When monoclinic FeLaO6SnZn (space group Pc) is calculated with r²SCAN+U and HSE06 (remark: signs depend on the cell's orientation), the piezoelectric strain coefficient (d31) is -0.5 pC/N, the piezoelectric strain coefficient (d32) is 2.0 pC/N, the piezoelectric strain coefficient (d33) is 0.1 pC/N and the piezoelectric strain coefficient (d35) is -0.3 pC/N.